DFT results

crystal & symmetry & method & heat of formation [eV/atom] \\
\hline
Ba2CaB2Se4O2 & P-1 & DFT-r2SCAN & -1.99 \\
monoclinic Sn7S2Se2Te3 & C2/m & DFT-r2SCAN & -0.33 \\
orthorhombic Hf2PdSi2 & Immm & mBEEF & -0.86 \\
rhombohedral KSbF6 & R-3 & MS-B86bl & -2.44 \\
trigonal Hf3TiC2Ge2 & P3m1 & DFT-PBEsol & -0.88 \\
SrAuSn2Si & I4mm & PET-OMat-S (machine-learned potential) & -0.41 \\
tetragonal BaMgAu2Zn & I-4m2 & r2SCAN+SOC & -0.61 \\
Ta2W3Ge & R-3m & mBEEF & -0.03 \\